InP (space group F-43m), ordered S-for-P substitution (1 per 8 P sites), charge-neutral In8P7S cell with F-43m symmetry, sheared on the (111) plane in the [11-2] direction, remaining stresses relaxed to zero by DFT (r2SCAN) → smallest indium–sulfur separation at maximum stress between atoms that were neighbours at zero strain 2.64 Å, maximum In–S bond length at peak stress (bonds as defined in the unstrained crystal) 2.71 Å, smallest indium–phosphorus separation at maximum stress between atoms that were neighbours at zero strain 2.54 Å, maximum In–P bond length at peak stress (bonds as defined in the unstrained crystal) 2.64 Å
single-layer In2S3 with an α-In2Se3-type structure, relaxed from a polar start, fourfold metal below and sixfold above by r2SCAN+rVV10 (remark: not checked against measurements; another form is lower than the polar one) → closest In–S contact around 4-coordinate In 2.38 Å, largest In–S interatomic distance for In with 4 neighbours 2.51 Å, closest In–S contact around 6-coordinate In 2.54 Å, largest In–S interatomic distance for In with 6 neighbours 2.77 Å